[SevenNet-l3i5 (machine-learned potential)] hexagonal Ba1 Cu1 P1 [P6₃/mmc], neutral Va_Cu center, vs. pure elements, 24 atoms/cell: formation energy = 0.4 eV
[DFT-PBE] 4H-SiC, (101̄0) facet, 10.7-Å-thick slab passivated with hydrogen: calculated band gap = 2.6 eV; vs expt.: bulk SiC (4H, P63mc): band gap = 3.23 eV (indirect)
[TPSS] trigonal S3 Se1 W1 Zr1 [P3m1], neutral S_Se center, vs. pure elements, 24 atoms/cell (remark: doubtful: it includes the strain energy of another functional's geometry): formation energy = -0.4 eV
[MACE-MPA-0 (machine-learned potential)] purple gold (Al₂Au), (111) facet, thickness t = 17.3 Å: surface energy = 0.9 J/m2
[DFT-HSE06] HgZnSeTe [R3m], (11-20) surface, 6.6 Å film: electron affinity = 3.9 eV
[PBE+D3(BJ)] W2SSe3 [C2/m], sheet, 1 layer: hole mass (harmonic mean over directions) = 0.452 m_e
[vdW-DF2] trigonal C6 Si5 Ta1 [P3m1], neutral Si_Ta center, vs. pure elements, 48 atoms/cell (remark: doubtful: it includes the strain energy of another functional's geometry): formation energy = -0.6 eV
[r2SCAN+D3(BJ)] orthorhombic Bi1 Cl2 Cu1 S1 [Cmcm], Zr_Bi center, 16.7% Zr doping: lattice constant a = 4.012 Å, lattice constant b = 12.55 Å, lattice constant c = 8.397 Å, mean distance from the doped site to its 4 nearest neighbours = 2.695 Å, change in volume per atom = -0.810 %